monoclinic HfO2 (P2_1/c), Ag interstitial defect, total magnetic moment 1 μB for q = 0 and 0 μB for q = -1 / DD-r²SCAN + one-dimensional multiphonon theory with HSE06 coupling (remark: one charge is never the lowest (negative U); one vibration describes it poorly; near or past the s-wave limit, so it only shows fast capture; such values missed their lab check badly, and real capture can be far faster) / σn (direct multiphonon, 300 K, q = 0) 9.6e-14 cm²
IrOCl2 + Cl⁻ channel of DEA to gaseous IrOCl3 / CCSD(T)//ωB97X-D3(BJ) (remark: not checked against measurements; some of this molecule's thresholds have a large triples correction) / reaction threshold energy from thermochemistry at 0 K -1.47 eV
reaction Al(N(CH3)2)2(CH3O)* → Al(N(CH3)2)(CH3O)* + N(CH3)2* on Al-terminated Al3Ta(110) / optB88-vdW//rev-vdW-DF2 (remark: the same calculation in rev-vdW-DF2 missed its lab check) / intrinsic activation energy of the surface step, from the adsorbed reactant 0.94 eV / apparent activation barrier, referenced to the gas-phase reactant -2.50 eV
ZnSe, Cr interstitial defect / r²SCAN with HSE06 band edges (remark: a lower state may be missing; less sure for a partly filled d or f shell; the host's gap may be too narrow) / (+/2+) charge transition level above the VBM 0.74 eV / (+/2+) charge transition level below the CBM 1.68 eV